{"formula": "GeLi6Si", "sg": "P21/m", "xc": "r²SCAN+rVV10", "spin polarization of the current (negative for minority spin) [%]": 0.0, "√⟨v_F²⟩ [10⁵ m/s]": 5.73, "lowest intraband plasma frequency over all polarization directions [eV]": 1.49, "bulk resistivity times mean free path, ρ0λ [10⁻¹⁶ Ω m²]": 39.5, "resistivity times electron mean free path along the axis where the product is smallest [10⁻¹⁶ Ω m²]": 19.4, "ρλ along the worst axis [10⁻¹⁶ Ω m²]": 98.7}
{"formula": "Al2SbY5", "sg": "Cmcm", "xc": "r2SCAN meta-GGA", "spin polarization of the current (negative for minority spin) [%]": 0.0, "lowest intraband plasma frequency over all polarization directions [eV]": 1.05, "free-carrier plasma frequency along the direction where it is highest [eV]": 1.50, "bulk resistivity times mean free path, ρ0λ [10⁻¹⁶ Ω m²]": 54.4, "resistivity times electron mean free path along the axis where the product is smallest [10⁻¹⁶ Ω m²]": 40.7, "ρλ along the worst axis [10⁻¹⁶ Ω m²]": 73.6}